DFT results

barium indium oxide (Ba2In2O5) (No. 12)
functional: MACE-MPA-0 (machine-learned potential)
shear modulus (Hill average): 34.11 GPa
Young's modulus (Hill average): 87.59 GPa
Poisson's ratio (Hill average): 0.284
longitudinal speed of sound in a polycrystal: 4.369 km/s
transverse speed of sound in a polycrystal: 2.399 km/s
elastic Debye temperature: 302.8 K

CTGS (Ca3Ga3Si2TaO14), Se_O center (next to 1 Ga and 1 Ta), 1/28 substitution
functional: DFT (r2SCAN)
lattice constant a: 8.198 Å
lattice constant c: 5.057 Å
mean distance from the doped site to its 2 nearest neighbours: 2.454 Å
change in volume per atom: 4.575 %

tungsten molybdenum chromium nitride (WMo2CrN4) (No. 187), neutral V_W center, 32-atom supercell, referenced to the pure elements
functional: hybrid DFT (HSE06)
remark: doubtful: it includes the strain energy of another functional's geometry
defect formation energy: 1.68 eV

Fe2O3, (100) film, about 10 Å thick, with Co for the outermost Fe
functional: hybrid DFT (HSE06)
remark: doubtful
electron affinity: 5.19 eV